## InPt$_9$Ti$_2$ (P4/mmm), point defect W$_\text{Ti}$, 1 in every 4 substituted
r2SCAN results
density of states N(E) averaged over approximately E$_F$ ± 0.4 eV: 0.483 states/eV per atom

## cubic TaC, point defect Pt$_\text{Ta}$, 1 in every 16 substituted
r2SCAN results
density of states N(E) averaged over approximately E$_F$ ± 0.4 eV: 0.336 states/eV per atom

## GaAgScLa (F-43m), neutral point defect Vac$_\text{Ag}$, 32-site supercell
HSE06 results
density of states N(E) averaged over approximately E$_F$ ± 0.4 eV: 0.587 states/eV per atom

## BaIr2In9 (P6/mmm)
BLYP results
density of states N(E) averaged over approximately E$_F$ ± 0.4 eV: 0.280 states/eV per atom

## Mo$_2$W$_5$C$_7$ (P-6m2), point defect Zr$_\text{W}$ (site 1 of 3), 20% Zr doping
HSE06 results
density of states N(E) averaged over approximately E$_F$ ± 0.4 eV: 0.220 states/eV per atom

## ordered ZrW$_{0.5}$Mo$_{0.5}$C$_2$ (P2/m), neutral point defect Zr$_\text{W}$, 32-site supercell
HSE06 results
density of states N(E) averaged over approximately E$_F$ ± 0.4 eV: 0.263 states/eV per atom

## Pt$_3$V$_2$Se$_5$Te$_5$ (P1), neutral point defect Va$_\text{Pt}$ (site 1 of 3), 30-site supercell
rVV10 results
density of states N(E) averaged over approximately E$_F$ ± 0.4 eV: 0.467 states/eV per atom
near-E$_F$ spin polarization: 29.61 %
total magnetization of the cell: 2.798 μB
maximum spin magnetic moment on a single atom: 1.130 μB

## Hf$_4$MgS$_8$ (C2/m), neutral point defect Vac$_\text{S}$ (site 1 of 3), 26-site supercell
r2SCAN results
density of states N(E) averaged over approximately E$_F$ ± 0.4 eV: 0.377 states/eV per atom